substitutional Pd atom in the top layer of Mo(110)
functional: rev-vdW-DF2
remark: this method missed its lab check on pure metals
substitution energy E_sub (Pd on the Mo site, elemental solid reference states): -0.44 eV
E_seg (vs. equivalent site 4.4 Å deep, negative when this site is preferred): -1.29 eV

N in place of one Si atom 2.7 Å below the Si-terminated hexagonal MoSi2(10-11) surface, structural relaxation displaces nitrogen from the site
functional: RPBE on rescaled rev-vdW-DF2 geometries
remark: the same calculation in rev-vdW-DF2 missed its lab check on pure metals
substitution energy E_sub with NH3 gas minus 3/2 H2 as the N reservoir and solid Si as the Si reservoir: 2.99 eV
E_seg (vs. equivalent site 4.5 Å deep, negative when this site is preferred): -1.06 eV